DFT results

According to r²SCAN, the Cr_i defect in alpha-AlF3 in R-3c, no. 167 has a minimum Cr–F interatomic distance in charge state +2 of 1.97 Å.